Simulation summary

r²SCAN+rVV10 predicts that Sb (0001) deposited on V-terminated VB<sub>2</sub> (0001) has a work of separation of 2.74 J/m², a work of adhesion (at most twice the metal's surface energy) of 0.60 J/m², a contact angle of 0 degrees and a spacing of 2.12 Å. r²SCAN+rVV10 gives Mo(110) on ZnO(11−20) (wurtzite structure) (remark: this method failed a lab check: a work of adhesion's change between two substrates) a work of separation of 2.41 J/m², a work of adhesion (at most twice the metal's surface energy) of 2.41 J/m² and a contact angle of 107 degrees. r²SCAN+rVV10 gives Fm-3m NbN(100) on P63/mmc Ti2InN(0001) a work of separation of 3.54 J/m², a shortest distance across of 2.06 Å and a contact potential of -1.68 eV. r²SCAN+rVV10 gives TiSi<sub>2</sub> (010) (Cmcm)/CuS<sub>2</sub> (100) (Pa-3) a work of separation of 2.25 J/m², a shortest distance across of 2.33 Å and a contact potential of -1.63 eV. r²SCAN+rVV10 predicts that MoSi<sub>2</sub> (001) (I4/mmm)/RbCl (100) (Fm-3m) (remark: this method failed a lab check: work of separation) has a work of separation of 0.30 J/m². r²SCAN+rVV10 predicts that YSF (10-10) (P6<sub>3</sub>/mmc)/BaTiO<sub>3</sub> (110) (P4mm) has a work of separation of 1.28 J/m², a shortest distance across of 1.97 Å and an interface dipole of 1.77 eV. r²SCAN+rVV10 predicts that SbAsO<sub>4</sub> in bilayer form has a work of separation of 0.435 J/m², a shear stiffness of 37.8 GPa/nm and a gap between the layers' outermost nuclei of 1.938 Å. r²SCAN+rVV10 gives Mo<sub>2</sub>C (010) (Pbcn)/Ti<sub>8</sub>C<sub>5</sub> (0001) (R-3m) a work of separation of 5.22 J/m², a shortest distance across of 2.02 Å and a contact potential of -0.71 eV.